DFT results

Compound; Symmetry; System; Functional; Average distance from each atom to its closest neighbor [Å]; Slab thickness between the outermost nuclei [Å]; Minimum atomic pair distance r_min [Å]
Ta3W5; P4/mmm; (110) surface, 6.8 Å film; DFT-r2SCAN; 2.709; 4.532; 2.650